Simulation summary

* HfSi2O6 in C2/c, negative charge carriers (e⁻): r2SCAN + spin-orbit coupling (remark: The electrons are so heavy that they may hop rather than move in bands, which the calculation assumes) maximum PF/τ at room temperature 11 ×10¹⁰ W/(m K² s), maximum PF/τ at 600 K 12 ×10¹⁰ W/(m K² s), maximum PF/τ at 900 K 11 ×10¹⁰ W/(m K² s)
* CuScZrS4 in Imma, p-type transport: r2SCAN + spin-orbit coupling (remark: The undoped crystal's own electrons and holes change the coefficient by 10 μV/K or more up to 10¹⁹ per cm³ at 300 K, up to 10²⁰ at 600 K and up to 10²⁰ at 900 K, and the second set's often at heavier doping and lower temperature too. Those values, of which some even have their sign reversed, hang on the gap, and on giving electrons and holes the same relaxation time. r2SCAN usually makes a gap too narrow. HSE06 gives these bands a gap of 0.74 eV) maximum PF/τ at room temperature 11 ×10¹⁰ W/(m K² s), maximum PF/τ at 600 K 29 ×10¹⁰ W/(m K² s), maximum PF/τ at 900 K 44 ×10¹⁰ W/(m K² s)
* CaGa2TeO6 in C2/c, negative charge carriers (e⁻): HSE06 + spin-orbit coupling maximum PF/τ at room temperature 12 ×10¹⁰ W/(m K² s), maximum PF/τ at 600 K 20 ×10¹⁰ W/(m K² s), maximum PF/τ at 900 K 25 ×10¹⁰ W/(m K² s)
* Ba3Ir(CN)3 in P63/m, electrons: HSE06 + spin-orbit coupling maximum PF/τ at room temperature 3.8 ×10¹⁰ W/(m K² s), maximum PF/τ at 600 K 11 ×10¹⁰ W/(m K² s), maximum PF/τ at 900 K 19 ×10¹⁰ W/(m K² s)
* Rb2LiAlBi2 in Ibam, negative charge carriers (e⁻): r2SCAN + spin-orbit coupling (remark: The undoped crystal's own electrons and holes change the coefficient by 10 μV/K or more up to 10¹⁸ per cm³ at 600 K and up to 10¹⁹ at 900 K, and the second set's often at heavier doping and lower temperature too. Those values hang on the gap, and on giving electrons and holes the same relaxation time. r2SCAN usually makes a gap too narrow. HSE06 gives these bands a gap of 0.55 eV) maximum PF/τ at room temperature 26 ×10¹⁰ W/(m K² s), maximum PF/τ at 600 K 51 ×10¹⁰ W/(m K² s), maximum PF/τ at 900 K 64 ×10¹⁰ W/(m K² s)